- gaseous ZrHF2⁺, singlet, cation of: difluorohydridozirconium: ωB97X-D3(BJ) Zr-H distance 1.791 Å, Zr-F distance (center to ligand) 1.833 Å, F-Zr-F angle 110 degrees, F-Zr-H angle 105 degrees
- YAl3N4 (space group Cm), point defect Cu(Al), an ordered alloy, on the 2a site with 4 N neighbours at a mean 1.96 Å, with the pure elements as reservoirs: r²SCAN with HSE06 band edges (remark: not checked against measurements) formation energy with Fermi level in mid gap 4.67 eV, most stable charge with Fermi level in mid gap -1 e
- the gas-phase insertion SiH2Cl2 + SiCl2 → SiHCl2SiHCl2: transition-state theory with Eckart tunneling on ωB97M-V//ωB97X-D3(BJ) (remark: this method missed its lab check on rates; may be far slower at low pressure) log10 of the reaction probability per collision (100 °C, high-pressure limit) -16.3, log10 of the reaction probability per collision (200 °C, high-pressure limit) -13.9, log10 of the reaction probability per collision (300 °C, high-pressure limit) -12.4, log10 of the reaction probability per collision (400 °C, high-pressure limit) -11.3
- amorphous SiO2 with 4.1 OH/nm², reaction O-H* + RuO4 → O-RuO3(OH)* at a full inhibitor layer of trimethoxy(phenyl)silane (bound by SiPh(OMe)3 + H* → SiC8H11O2* + CH4O; 2.1 per nm²), less one molecule per cell,, 1.45 nm² cell: optB88-vdW//r²SCAN+rVV10 (remark: not checked against measurements; one patch of a glass that a learned potential made; the reference layer relaxed to a lower form; the slab has a lower form) reaction energy (from the separated reactants to the adsorbed products) 0.76 eV
- polar orthorhombic (Pca21) ZrO2 with Ga on 3.12% of the cation sites and Nb on 3.12% of the cation sites, stress-free, one quasi-random Zr30GaNbO64 cell, uniform polarization reversal with the polar and spacer layers swapping roles: r²SCAN+rVV10 mean travel of the anions relative to the cations 0.546 Å, effective charge of an anion over its travel -1.97 e
- reaction Rh(acac)(cod)* → Rh(cyclo[CH2CH2CHCHCH2CHCHCH])(acac)* + H* on Rh(111) precovered with 5.7 NH per nm², 1.57 nm² cell, acac: acetylacetonate, cod: 1,5-cyclooctadiene: rev-vdW-DF2 (remark: this method missed its lab check on clean surfaces' barriers) activation barrier from the adsorbed reactant 1.59 eV, energy of the transition state relative to the gas-phase reactant 0.30 eV
- the gas-phase dissociative ionization e⁻ + MoF3(NH2) → MoF2(NH2) + F⁺ + 2 e⁻: PBE0-D3(BJ)//ωB97X-D3(BJ) (remark: not checked against measurements) thermochemical threshold energy at 0 K 21.92 eV
- one Mg atom on free-standing pristine monolayer 1T-SnS2: RPBE on r²SCAN+rVV10 geometries (remark: the same calculation in r2SCAN+rVV10 missed its lab check; may not be converged) energy relative to the free atom (at the transition state for passing through) 0.93 eV
- atomic Br adsorbed on hydroxylated monoclinic HfO2(-111), with 2.3 terminal OH and 2.3 bridging OH per nm², coverage 0.76 per nm²: r²SCAN+rVV10 deformation energy of the surface 0.25 eV, interaction energy of the deformed adsorbate and surface -1.33 eV, nonlocal dispersion term of the adsorption energy -0.20 eV, zero-point energy change on adsorption 0.02 eV, highest harmonic wavenumber of the adsorbate 127 cm-1
- hydroxylated m-ZrO2(-111) with 4.5 × 10¹⁴ bridging OH/cm², reaction O-[C4H12NSi]* + MoO2Cl2 → O-MoOCl2(O[C4H12NSi])* at a full inhibitor layer of bis(dimethylamino)dimethylsilane (bound by SiMe2(NMe2)2 + H* → SiC4H12N* + C2H7N; 2.3 per nm²), less one molecule per cell,, 1.33 nm² cell: HSE06-D3(BJ)//r²SCAN+rVV10 (remark: not checked against measurements) transition-state energy (relative to the separated reactants) 0.57 eV, activation barrier (from the adsorbed state) 3.57 eV
- Be-doped polar orthorhombic ZrO2 (Pca2₁) with Be on 3.12% of cation sites and charge-compensating vacancies on 1.56% of O sites, (111) film at +2% biaxial strain, one quasi-random Zr31BeO63 cell, single domain, axis 1 the long one and 3 along the polarization as counted from fluorite: r²SCAN+rVV10 (remark: not checked against measurements) elastic constant C44 73 GPa, elastic constant C55 47 GPa, elastic constant C66 84 GPa
- 6-atom copper cluster adsorbed on the (2×1)-reconstructed Si(100) surface passivated by one NH2 and one H per dimer, with all NH2 aligned on one side of the row, lowest form found, unreacted with the surface: rev-vdW-DF2 (remark: the same calculation in r2SCAN+rVV10 missed its lab check; an atom lies within the surface; may include a change of the surface itself; includes the cost of raising sunken adatoms to the surface; a larger cell may hold a lower, longer shape; rests on an intact structure that is metastable against reacting with the surface) energy to detach one atom as an isolated adatom 0.89 eV
- step in which adsorbed AlH(CH3)2F and adsorbed IrF5 react to give adsorbed Ir(CH3)F5 and adsorbed AlH(CH3)F on Al/Ir-terminated IrAl(110): RPBE//rev-vdW-DF2 (remark: a bond is so stretched that an adsorbate may be little more than its pieces; the barrier may be far too high, as the path may not begin at the reactant's lowest pose; only an estimate, as no saddle converged) activation barrier from the separately adsorbed reactants 2.37 eV
- isolated Mo adatom on Pt(100): r²SCAN+rVV10 (remark: this method missed its lab check on metal adatoms; the adatom is metastable, as it's lower once it enters or rearranges the surface) adsorption energy from the free atom (negative if bound) -5.937 eV
- vacancy of W in free-standing monolayer WS2 (2H) under 2% biaxial compression: DFT-HSE06 (remark: a charge is only barely stable; such values missed their lab check) transition level above valence band (+1/0) 0.00 eV, transition level below conduction band (+1/0) 2.55 eV, transition level relative to the vacuum level (+1/0) -6.03 eV
- β-Si3N4(0001) substrate with reactive-site densities of 6.0 NH2/nm² and 6.0 NH/nm², reaction N-H* + SiMe3(NMe2) → N-SiMe2(NMe2)* + CH4 (first ligand exchange), 1.50 nm² cell: RPBE//r²SCAN+rVV10 (remark: r2SCAN+rVV10 missed its lab check on barriers) activation barrier (from the adsorbed state) 3.17 eV, transition-state energy (relative to the separated reactants) 3.37 eV, reverse barrier (from the adsorbed products) 3.36 eV, overall barrier (largest rise from any state to a later one, desorption included) 3.37 eV
- In-doped zinc-blende AlN (41.7% of cations replaced), stress-free, one quasi-random Al28In20N48 cell: r²SCAN+rVV10 (remark: not checked against measurements) lattice constant a 4.615 Å
- α-calcium fluoride, point defect N(i): DFT-HSE06 distance from the N atom to its nearest neighbour, F (charge +3) 1.36 Å, distance from the N atom to its nearest neighbour, F (charge +2) 1.36 Å, distance from the N atom to its nearest neighbour, F (charge +1) 1.38 Å, distance from the N atom to its nearest neighbour, F (charge 0) 1.44 Å, distance from the N atom to its nearest neighbour, F (charge -1) 2.48 Å, distance from the N atom to its nearest neighbour, Ca (charge -2) 2.28 Å
- a-InGaZnO4 (cooling rate 270 K/ps), In atom (bonded to 6 O at 2.07 to 2.55 Å), defect-free, quenched sample 3: DFT-r2SCAN (remark: such values missed their lab check, which had only other elements; a learned potential made the glass; the sign means little, as η is near 1) quadrupole coupling C_Q of ¹¹⁵In 253 MHz, field-gradient asymmetry η 0.90
- c-boron nitride, point defect W(B), charge +1, 2 unpaired electrons, no free-carrier scattering, 1e20 defects/cm³, 300 K, relaxation-time approximation: PBEsol (partly with r²SCAN force constants) + T-matrix and Boltzmann transport (remark: the same calculation in r2SCAN missed its lab check on dopants that give free carriers; the defect's scattering is probably a little low; leaves out scattering by the defect's spin or reorientation; from a small supercell, whose images affect the defect strongly) phonon frequency (below which 50% of the heat is carried) 12 THz, phonon mean free path (below which 50% of the heat is carried) 84 nm
- single oxygen vacancy with 2 extra H near the amorphous SiO2/amorphous InGaZnO4 heterointerface (model 2), 1.2 Å into the amorphous InGaZnO4 from interface 1: HISS (remark: one site in one model; one charge is only metastable; the glass itself may hold the carrier; the passivant doesn't stay bonded at the defect; the defect moves or rebonds away from this site; includes a wider rearrangement of the stack; an unsure charge correction; the same calculation in HSE06 missed its lab check) transition level above valence band of amorphous InGaZnO4 (+4/+2) 3.92 eV
- gas-phase reaction Sn(iPr)(NMe2)3 + H2O → Sn(iPr)(NMe2)2(OH) + HNMe2: PBE0-D3(BJ) (remark: not checked against measurements; the reactants first form a complex; the barrier from the reactants' complex may be much higher) activation enthalpy at 298 K (one step, from separated reactants) -5.7 kJ/mol, activation entropy at 298 K and 1 bar (one step, from separated reactants) -162 J/(mol K)
- amorphous Ga2O3, Ga atom (neighbours O at 1.85, 1.85, 1.88 and 1.90 Å; nearest metal Ga at 2.95 Å; 4.99 Å from the defect) at an O vacancy (charge +1; the missing O was bonded to 3 Ga; nearest metals Ga at 1.7 Å, Ga at 2.1 Å, Ga at 2.4 Å, Ga at 3.2 Å and Ga at 3.4 Å): HSE06 on r²SCAN geometries (remark: a learned potential made the glass; this form is never the stable one in HSE06) net s spin on the atom (in its PAW sphere) 0.005 electrons, net p spin on the atom (in its PAW sphere) 0.004 electrons, net d spin on the atom (in its PAW sphere) 0.001 electrons
- thermal ALD of Mo3Si on Si-terminated Mo3Si(110) from MoI4, then SiH3CH3, doses: 10 Pa for 2 s then 100 Pa for 10 s, with 5 s purges: a mean-field microkinetic model on RPBE//rev-vdW-DF2 (worse than guessing on published processes) (remark: this model missed its lab check; growth from the precursor alone may be false; saturation is unsure, as dense layers rebuild the surface; unlimited, CVD-like growth from an endless supply of gas, off the film's composition, with solid C favoured) net Mo growth per cycle (200 °C) 2.5 atoms/nm², net Si growth per cycle (200 °C) 0.39 atoms/nm², net Mo growth per cycle (300 °C) 1.4 atoms/nm², net Si growth per cycle (300 °C) 2.8 atoms/nm², net Mo growth per cycle (400 °C) 2.0 atoms/nm², net Si growth per cycle (400 °C) 4.1 atoms/nm²